First-principles data

Calculations on the initial uptake of bis(ethylcyclopentadienyl)ruthenium after the inhibitor 3-hexyne (100 Pa; a layer with a one-molecule gap in each cell wherever it stays) on clean TiN(100) vs. amorphous Si$_{3}$N$_{4}$ (4.3 NH$_{2}$/nm², 4.3 NH/nm²) (precursor partial pressure 10 Pa) with transition-state theory on r2SCAN+rVV10 (no better than guessing on published processes) (remark: this method missed its lab check on sticking probabilities; first steps on ideal surfaces, not a film's selectivity; one patch of a glass that a learned potential made; the slab has a lower form; this approach missed its lab check on selectivity; uptake on Si3N4 is rough; uptake on TiN(100) is rough) yield a decades of uptake selectivity, TiN(100) over Si$_{3}$N$_{4}$, at 150 °C of 10.9, a decades of uptake selectivity, TiN(100) over Si$_{3}$N$_{4}$, at 250 °C of 8.9 and a decades of uptake selectivity, TiN(100) over Si$_{3}$N$_{4}$, at 350 °C of 7.6.